Calculated properties

Within DFT (r2SCAN), Ag1 Ni1 Se3 [C2/m] is found to have a volume dependence of the magnetic moment, ∂ln m/∂ln V of 4.24 and a K of 70.0 GPa. Within r²SCAN+rVV10, C$_{10}$H$_{8}$N$_{12}$O$_{2}$Zn$_{2}$ [C2/c] is found to have a mean net atomic charge of Zn from Bader analysis of 1.30 e, a mean net atomic charge of C from Bader analysis of 0.60 e, a mean net atomic charge of O from Bader analysis of -1.28 e, a mean net atomic charge of N from Bader analysis of -0.69 e and a mean net atomic charge of H from Bader analysis of 0.28 e. VMn2Ga5 [I4/mmm] was studied in DFT (r2SCAN), where its dip position in the reflection spectrum equals 420 nm and its R$_{min}$ at the reflectivity dip equals 48 %. Mn4 O12 Y1 Zn3 [Im$\bar{3}$] was studied in r²SCAN+U, where its dip position in the reflection spectrum equals 440 nm and its R$_{min}$ at the reflectivity dip equals 20 %.